| formula | system | theory | remark | net spin on the atom (in its Voronoi cell) [electrons] |
|---|---|---|---|---|
| diamond cubic Si | pair made of a C interstitial and substitutional Ge (C<sub>i</sub>–Ge<sub>Si</sub>), charge +1, spin 1/2, about Cs symmetry, nucleus: Si with 1 C at 1.85 Å and 3 Si at 2.34 to 2.45 Å, 1.85 Å from the atom with the most spin | DD-PBE0 on HSE06 geometries | sensitive to the k-mesh | 0.019 |